Compound; Space group; Case; Method; Remark; Average hole effective mass (HSE06) [m₀]
CaCuO2 (calcium copper oxide); No. 63; carriers: holes; HSE06 with spin-orbit coupling where it matters, averaged at 300 K; without spin-orbit coupling; 1.10